Computed values

Hf3VS8 (space group P2/m, no. 10), niobium incorporated on the hafnium sublattice (Nb_Hf) (site 1 of 3), site fraction 1/6; rVV10; ΔE_sub 1.75 eV
Y2Ir3Si5 (space group C2/c), In substituting for Si (site 3 of 3), 1 in 20; r²SCAN+rVV10+SOC (remark: doubtful: it includes the strain energy of another functional's geometry); ΔE_sub 1.71 eV
Rb2TlInI4 (space group P2/m, no. 10), selenium incorporated on the iodine sublattice (Se_I) (next to 2 In, 3 Rb and 1 Tl), site fraction 1/16; PET-OMat-S (machine-learned potential); ΔE_sub 1.29 eV
HfTaN (space group P4/nmm, no. 129), niobium incorporated on the tantalum sublattice (Nb_Ta), site fraction 1/8; r²SCAN-L (remark: doubtful: it includes the strain energy of another functional's geometry); ΔE_sub -0.03 eV
B2 CoSi, aluminum incorporated on the cobalt sublattice (Al_Co), site fraction 1/16; SevenNet-0 (machine-learned potential); ΔE_sub 2.18 eV
Hf2Zr2VS10 (space group C2/m, no. 12), gallium incorporated on the zirconium sublattice (Ga_Zr), site fraction 1/4; r²SCAN+D3(BJ); ΔE_sub 4.32 eV
RhP3 (space group Im-3, no. 204), ruthenium incorporated on the rhodium sublattice (Ru_Rh), site fraction 1/8; DFT (PBEsol); ΔE_sub 0.35 eV
Mn5Si3-type Zr5Si3 (space group P63/mcm, no. 193), chromium incorporated on the zirconium sublattice (Cr_Zr) (8-fold site), site fraction 1/20; HSE06 hybrid DFT; ΔE_sub 2.37 eV